MVS predicts that the Sc$_6$IrAg$_5$(0 1 0) surface (Cmmm, orthorhombic) (14.3 Å film) has a calculated band gap of 0.0 eV.
PBEsol+DMFT gives the LaMn$_2$GeSi(1 0 0) surface (I4mm, tetragonal) (4.0 Å film) a calculated band gap of 0.0 eV.
HSE06+D3(BJ) predicts that monoclinic ordered In0.5Ga0.5AlSe3 (Cm, monoclinic) has a calculated band gap of 1.7 eV.
GGA-PBEsol predicts that Sc$_2$Hf$_2$PdPt$_{11}$ (I4/mmm, tetragonal) has a calculated band gap of 0.0 eV.